| Formula | Space group | System | Theory | Remark | Result |
|---|---|---|---|---|---|
| Pd2Al3 | P-3m1 | cleavage along the (01-12) plane, D5₁₃, cleaved between planes 1.93 Å apart, Pd and Al outermost on both faces | r²SCAN | the indices depend on the axes' setting, which may be turned 180° about c from the usual one | tensile stress across the cleavage plane when rigidly opened by 1.4 Å 13.5 GPa; tensile stress across the cleavage plane when rigidly opened by 1.9 Å 6.90 GPa; tensile stress across the cleavage plane when rigidly opened by 2.6 Å 2.17 GPa; tensile stress across the cleavage plane when rigidly opened by 3.6 Å 0.41 GPa |
| TiN (titanium mononitride) | Fm-3m | cleavage fracture on a (100) plane decorated with Cr_Ti substitutional defects, Cr coverage 2.79 nm⁻², i.e. 1 per 4 surface primitive cells, neutral supercell, 2.12 Å interplanar spacing at the cut, both fracture faces terminated by Ti and N | r²SCAN | - | tensile stress across the cleavage plane when rigidly opened by 2.2 Å 2.45 GPa |
| Co (cobalt) | P63/mmc | cleavage fracture on a (0001) plane decorated with Bi_Co substitutional defects, 1 Bi per 4 primitive in-plane unit cells (planar density 4.78 × 10¹⁴ cm⁻²), electrically neutral cell, fracture plane between layers initially 1.98 Å apart | PBEsol | - | tensile stress across the cleavage plane when rigidly opened by 0.25 Å 21.6 GPa; tensile stress across the cleavage plane when rigidly opened by 0.45 Å 26.4 GPa; tensile stress across the cleavage plane when rigidly opened by 0.51 Å 26.5 GPa; tensile stress across the cleavage plane when rigidly opened by 0.65 Å 25.7 GPa; tensile stress across the cleavage plane when rigidly opened by 0.9 Å 21.6 GPa; tensile stress across the cleavage plane when rigidly opened by 1.4 Å 12.6 GPa |
| Ir (iridium) | Fm-3m | cleavage fracture on a (111) plane decorated with In_Ir substitutional defects, 1 In per 4 primitive in-plane unit cells (planar density 3.91 × 10¹⁴ cm⁻²), electrically neutral cell, fracture plane between layers initially 2.22 Å apart | r²SCAN | - | tensile stress across the cleavage plane when rigidly opened by 0.25 Å 32.2 GPa; tensile stress across the cleavage plane when rigidly opened by 0.45 Å 37.1 GPa; tensile stress across the cleavage plane when rigidly opened by 0.65 Å 34.1 GPa; tensile stress across the cleavage plane when rigidly opened by 0.9 Å 26.8 GPa; tensile stress across the cleavage plane when rigidly opened by 1.4 Å 13.7 GPa; tensile stress across the cleavage plane when rigidly opened by 2.2 Å 4.01 GPa |
| ZrAl3 (zirconium trialuminide) | I4/mmm | cleavage along the (001) plane, D0₂₃ structure, cleaved between planes 2.14 Å apart, 1 Al per cell outermost on one face and 2 Al per cell on the other | r²SCAN | r2SCAN probably overstates the clean faces' magnetism | tensile stress across the cleavage plane when rigidly opened by 0.15 Å 9.67 GPa; tensile stress across the cleavage plane when rigidly opened by 0.3 Å 16.0 GPa; tensile stress across the cleavage plane when rigidly opened by 0.45 Å 19.5 GPa; tensile stress across the cleavage plane when rigidly opened by 0.6 Å 21.1 GPa; tensile stress across the cleavage plane when rigidly opened by 0.67 Å 21.2 GPa; tensile stress across the cleavage plane when rigidly opened by 0.8 Å 20.8 GPa |
| MoSi2 (molybdenum disilicide) | I4/mmm | cleavage fracture on a (001) plane decorated with B_Si substitutional defects, C11b-type structure, B coverage 2.44 nm⁻² (1 per 4 in-plane primitive cells), neutral supercell, cut across a 1.33 Å interplanar gap, both faces Si-terminated | r²SCAN | - | tensile stress across the cleavage plane when rigidly opened by 2.2 Å 5.33 GPa |
| PbSe | Fm-3m | cleavage on the (100) plane, cut between atomic planes 3.09 Å apart, with Pb and Se outermost on both sides | r²SCAN | - | tensile stress across the cleavage plane when rigidly opened by 0.15 Å 2.87 GPa; tensile stress across the cleavage plane when rigidly opened by 0.3 Å 4.09 GPa; tensile stress across the cleavage plane when rigidly opened by 0.45 Å 4.43 GPa; tensile stress across the cleavage plane when rigidly opened by 0.6 Å 4.29 GPa; tensile stress across the cleavage plane when rigidly opened by 0.8 Å 3.78 GPa; tensile stress across the cleavage plane when rigidly opened by 1.05 Å 2.99 GPa |